PBEsol on r2SCAN geometries predicts that the recoil ejection of MoCl from the surface of initially bare Mo(110), then modified (added Cl: 4.8 per nm²) (kick along the outward normal to the group MoCl as a whole with ligands that it shared with its neighbours, which has 10 Mo-Mo, 1 Mo-Cl and 2 Cl-Mo bonds to the surface and whose Mo lies 1.82 Å below the highest atom, 0.84 nm² cell at 0 K) (remark: the same calculation in r2SCAN missed its lab check on differences between elements' cohesive energies) has an energy to remove a neutral MoCl fragment to infinity without any relaxation of 9.88 eV. RPBE on r2SCAN geometries gives the recoil ejection of Si(NH2) from the surface of rearranged form of α-cristobalite SiO2(101) with NH2 (kick along the outward normal to the group Si(NH2) as a whole, which has 3 Si-O bonds to the surface and whose Si lies 2.35 Å below the highest atom, 1.63 nm² cell at 0 K) (remark: not checked against measurements) an energy to remove a neutral Si(NH2) fragment to infinity without any relaxation of 14.22 eV. HSE06 on r2SCAN geometries gives the recoil ejection of C from the surface of 4H-SiC(0001), with one H on each top Si atom (kick along the outward normal to the C atom, which has 4 C-Si bonds to the surface and lies 2.10 Å below the highest atom, 0.98 nm² cell at 0 K) (remark: not checked against measurements) an E_removal (neutral C to infinite separation, unrelaxed) of 13.40 eV. PBEsol on r2SCAN geometries predicts that the recoil ejection of AlF(OH) from the surface of OH-terminated a-Al2O3, reconstructed, then dosed with HF at 0.9 nm⁻² (kick along the outward normal to the group AlF(OH) as a whole, which has 2 Al-O bonds to the surface and whose Al lies 2.05 Å below the highest atom, 1.11 nm² cell at 0 K) (remark: not checked against measurements; a learned potential made the glass) has an energy to remove a neutral AlF(OH) fragment to infinity without any relaxation of 8.15 eV. RPBE on r2SCAN geometries predicts that the recoil ejection of SiF3 from the surface of H-terminated Si(110) (one H per surface Si) after addition of 4.8 HF per nm² (kick along the outward normal to the group SiF3 as a whole, which has 1 Si-Si bond to the surface and whose Si lies 1.43 Å below the highest atom, 1.25 nm² cell at 0 K) (remark: the same calculation in r2SCAN missed its lab check on differences between elements' cohesive energies) has an energy to remove a neutral SiF3 fragment to infinity without any relaxation of 2.70 eV. r2SCAN+rVV10 on r2SCAN geometries gives the recoil ejection of HfF from the surface of rearranged form of bare monoclinic HfO2(001), then modified (O replaced by 2 F: 2.8 per nm²) (kick along the outward normal to the group HfF as a whole with ligands that it shared with its neighbours, which has 4 Hf-O, 1 Hf-F and 1 F-Hf bonds to the surface and whose Hf lies 1.21 Å below the highest atom, 1.06 nm² cell at 0 K) (remark: not checked against measurements) an energy to remove a neutral HfF fragment to infinity without any relaxation of 20.62 eV. r2SCAN+rVV10 on r2SCAN geometries gives the recoil ejection of F from the surface of initially clean asymmetric-dimer Ge(100)-p(2×2) with F added to a coverage of 7.8 × 10¹⁴ atoms/cm² (kick along the outward normal to the F atom, which has 1 F-Ge bond to the surface and is outermost, 1.28 nm² cell at 0 K) (remark: the same calculation in r2SCAN missed its lab check on differences between elements' cohesive energies) an E_removal (neutral F to infinite separation, unrelaxed) of 5.01 eV. RPBE on r2SCAN geometries predicts that the recoil ejection of Br from the surface of pristine Al(111) after an uptake of 1.2 Br atoms nm⁻² (kick along the outward normal to the Br atom, which has 1 Br-Al bond to the surface and is outermost, 0.83 nm² cell at 0 K) (remark: the same calculation in r2SCAN missed its lab check on differences between elements' cohesive energies) has an E_removal (neutral Br to infinite separation, unrelaxed) of 2.73 eV. PBEsol on r2SCAN geometries gives the recoil ejection of Si(NH2)2 from the surface of rearranged form of amorphous Si3N4 with NH2 and NH, then modified (added HF: 1.7 per nm²) (kick along the outward normal to the group Si(NH2)2 as a whole, which has 2 Si-N bonds to the surface and whose Si lies 1.98 Å below the highest atom, 1.16 nm² cell at 0 K) (remark: not checked against measurements; a learned potential made the glass) an energy to remove a neutral Si(NH2)2 fragment to infinity without any relaxation of 8.90 eV. r2SCAN+rVV10 on r2SCAN geometries gives the recoil ejection of Si from the surface of bare NiSi(010), in the setting Pnma, whose b is the shortest axis (kick along the outward normal to the Si atom, which has 4 Si-Ni and 1 Si-Si bonds to the surface and lies 0.01 Å below the highest atom, 1.13 nm² cell at 0 K) (remark: not checked against measurements) an E_removal (neutral Si to infinite separation, unrelaxed) of 6.41 eV. HSE06 on r2SCAN geometries predicts that the recoil ejection of SO2 from the surface of monolayer of MoS2, then modified (added O: 5.7 per nm²) (kick along the outward normal to the group SO2 as a whole, which has 2 S-O and 1 S-Mo bonds to the surface and whose S lies 1.18 Å below the highest atom, 1.40 nm² cell at 0 K) (remark: not checked against measurements) has an energy to remove a neutral SO2 fragment to infinity without any relaxation of 5.46 eV. DFT-r2SCAN gives the recoil ejection of Zr from the surface of reconstructed, unterminated monoclinic ZrO2 (001) (kick along the outward normal to the Zr atom, which has 5 Zr-O bonds to the surface and lies 0.92 Å below the highest atom, 1.07 nm² cell at 0 K) (remark: not checked against measurements; the free atom's calculated spin isn't the real one's) an E_removal (neutral Zr to infinite separation, unrelaxed) of 22.19 eV. PBEsol on r2SCAN geometries predicts that the recoil ejection of O from the surface of fluorinated bixbyite-type In2O3(111) with a bridging F density of 3.4 nm⁻² (kick along the outward normal to the O atom, which has 3 O-In bonds to the surface and lies 0.63 Å below the highest atom, 1.78 nm² cell at 0 K) (remark: not checked against measurements) has an E_removal (neutral O to infinite separation, unrelaxed) of 6.35 eV. HSE06 on r2SCAN geometries gives the recoil ejection of Zn from the surface of chlorine-modified wurtzite ZnO(10-10) (formerly bare, O substituted by 2 Cl, 1.5 per nm²) (kick along the outward normal to the Zn atom, which has 2 Zn-O and 2 Zn-Cl bonds to the surface and lies 2.85 Å below the highest atom, 1.34 nm² cell at 0 K) (remark: not checked against measurements) an E_removal (neutral Zn to infinite separation, unrelaxed) of 7.69 eV. RPBE on r2SCAN geometries gives the recoil ejection of O from the surface of bare bixbyite Y2O3(111) (kick along the outward normal to the O atom, which has 4 O-Y bonds to the surface and lies 1.36 Å below the highest atom, 1.94 nm² cell at 0 K) (remark: not checked against measurements) an E_removal (neutral O to infinite separation, unrelaxed) of 8.87 eV. RPBE on r2SCAN geometries gives the recoil ejection of Ti from the surface of TiN(100) with O on N sites, 2.8 per nm², starting from the bare surface (kick along the outward normal to the Ti atom, which has 3 Ti-N and 2 Ti-O bonds to the surface and lies 0.22 Å below the highest atom, 0.71 nm² cell at 0 K) (remark: not checked against measurements; the free atom's calculated spin isn't the real one's) an E_removal (neutral Ti to infinite separation, unrelaxed) of 7.76 eV. PBEsol on r2SCAN geometries gives the recoil ejection of GeF from the surface of fluorinated rutile GeO2(110), with 5.6 terminal F and 5.6 bridging F per nm² (kick along the outward normal to the group GeF as a whole with ligands that it shared with its neighbours, which has 4 Ge-O, 1 Ge-F and 1 F-Ge bonds to the surface and whose Ge lies 1.96 Å below the highest atom, 1.07 nm² cell at 0 K) (remark: not checked against measurements) an energy to remove a neutral GeF fragment to infinity without any relaxation of 12.77 eV. DFT-r2SCAN predicts that the recoil ejection of WH from the surface of initially bare W(110), then modified (added H: 10.6 per nm²) (kick along the outward normal to the group WH as a whole with ligands that it shared with its neighbours, which has 10 W-W, 2 W-H and 2 H-W bonds to the surface and whose W lies 1.06 Å below the highest atom, 0.85 nm² cell at 0 K) (remark: this method missed its lab check on differences between elements' cohesive energies) has an energy to remove a neutral WH fragment to infinity without any relaxation of 10.68 eV. r2SCAN+rVV10 on r2SCAN geometries predicts that the recoil ejection of OH from the surface of hydroxylated anatase TiO2(001), with 4.7 terminal OH per nm² (kick along the outward normal to the group OH as a whole, which has 1 O-Ti bond to the surface and whose O lies 0.75 Å below the highest atom, 1.28 nm² cell at 0 K) (remark: not checked against measurements) has an energy to remove a neutral OH fragment to infinity without any relaxation of 5.28 eV. PBEsol on r2SCAN geometries gives the recoil ejection of O from the surface of initially bare cubic TaN(100), then modified (N replaced by O: 2.6 per nm²) (kick along the outward normal to the O atom, which has 1 O-Ta bond to the surface and is outermost, 0.77 nm² cell at 0 K) (remark: not checked against measurements) an E_removal (neutral O to infinite separation, unrelaxed) of 9.19 eV. PBEsol on r2SCAN geometries predicts that the recoil ejection of H from the surface of AlN(0001), with OH on three in four of the top Al atoms and H2O on the rest (kick along the outward normal to the H atom, which has 1 H-O bond to the surface and is outermost, 1.00 nm² cell at 0 K) (remark: not checked against measurements) has an E_removal (neutral H to infinite separation, unrelaxed) of 5.61 eV. DFT-r2SCAN predicts that the recoil ejection of O from the surface of bare hexagonal La2O3(0001) (kick along the outward normal to the O atom, which has 3 O-La bonds to the surface and is outermost, 1.20 nm² cell at 0 K) (remark: not checked against measurements) has an E_removal (neutral O to infinite separation, unrelaxed) of 9.69 eV. PBEsol on r2SCAN geometries gives the recoil ejection of RuH from the surface of Ru(0001), with a full layer of H in fcc hollows (kick along the outward normal to the group RuH as a whole with ligands that it shared with its neighbours, which has 9 Ru-Ru, 2 Ru-H and 2 H-Ru bonds to the surface and whose Ru lies 1.04 Å below the highest atom, 1.01 nm² cell at 0 K) (remark: the same calculation in r2SCAN missed its lab check on differences between elements' cohesive energies) an energy to remove a neutral RuH fragment to infinity without any relaxation of 10.28 eV. DFT-r2SCAN gives the recoil ejection of Au from the surface of clean Au(100) (kick along the outward normal to the Au atom, which has 8 Au-Au bonds to the surface and is outermost, 1.35 nm² cell at 0 K) (remark: this method missed its lab check on differences between elements' cohesive energies) an E_removal (neutral Au to infinite separation, unrelaxed) of 3.95 eV.